Computed values

crystal, space group, case, functional, remark, result
LaZrN₂, "P4/mmm, No. 123", -, rMS-RPBEl, -, density of states within about 0.2 eV of the Fermi level 0.279 states/eV per atom; mean Fermi velocity 7.448 10⁵ m/s
TaMoV₂GeSi, "Pm, No. 6", -, PET-OMat-S (machine-learned potential), -, volume 15 Å³ per atom
MgCdCo₂Ni₂In₂, "P4̄m2, No. 115", external pressure of 6 GPa, DFT-r2SCAN, doubtful, volume 14 Å³ per atom
cubic perovskite AgNiF₃, "Pm3̄m, No. 221", -, DFT-r2SCAN, -, mean electron mass 0.46 electron masses
Cr3Si-type Nb₃Al, -, -1.5% uniaxial deformation along [001], PBEsol+DMFT, -, largest lasting moment of a d shell in the paramagnet 0.173 μB; largest instantaneous moment of a d shell 1.744 μB; mass enhancement of the quasiparticles 1.134
Zr₄GeC₂Se, "P6̄m2, No. 187", -, vdW-DF3-opt2, -, energy of formation -1.1 eV per atom
SnZrO₃, "Amm2, No. 38", -, SevenNet-l3i5 (machine-learned potential), without LO-TO splitting, top optical phonon 529 cm⁻¹
SrCaAu₂Ga₂, "P3̄m1, No. 164", -, PET-OMAD-S (machine-learned potential), -, energy of formation -0.7 eV per atom
Cs₂Mg₂KTlTe₄, "Cm, No. 8", applied [100]–[010] shear of +1.5%, PBEsol+D3(BJ), -, calculated band gap 1.7 eV
ordered PbS₀.₇₅Se₀.₂₅, "Amm2, No. 38", -, LMBJ, doubtful, hole mass (harmonic mean over directions) 0.324 m_e
Ta₇Mo, "I4/mmm, No. 139", +0.5% (001) biaxial strain, DFT-r2SCAN, -, lattice constant a 4.671 Å; lattice constant c 13.06 Å; density 15.88 g/cm³; mean distance to the nearest neighbour 2.834 Å; shortest distance from Ta to its first shell of neighbours 2.829 Å; longest distance from Ta to its first shell of neighbours 3.339 Å
Cs₃Rb₂CuSbP, "R3m, No. 160", -, DFT-PBEsol, -, hole mass (harmonic mean over directions) 0.991 m_e
MgGeS₂, "P4/mmm, No. 123", -, DFT-PBEsol, -, energy of formation -0.9 eV per atom
Zr₂SiGeO₈, "I4̄m2, No. 119", -, DFT-HSE06, -, lattice constant a 6.663 Å; lattice constant c 6.112 Å; density 5.032 g/cm³; mean distance to the nearest neighbour 1.755 Å
Sc₅FeAg₄, "P4/mmm, No. 123", -, DFT-r2SCAN, doubtful: it includes the strain energy of another functional's geometry, energy of formation -0.2 eV per atom
MnNi₅Cu₆, "Immm, No. 71", -, DFT-r2SCAN, -, density of states within about 0.4 eV of the Fermi level 0.853 states/eV per atom; spin polarisation near the Fermi level -44.38 %; largest spin moment on one atom 3.853 μB